4H-silicon carbide, O_{C} center, 4H polytype, charge +1, spin 1/2, on the hexagonal site of C, about Cs symmetry, nucleus: C with 4 Si at 1.88 to 1.89 Å, 4.59 Å from the atom with the most spin
functional: PBEsol on HSE06 geometries
¹³C isotropic hyperfine parameter a_iso: 16.1 MHz
anisotropic ¹³C HFC A_aniso (A∥ = A_iso + 2A_aniso): 1.60 MHz
site spin magnetisation (Voronoi-cell integration): 0.017 electrons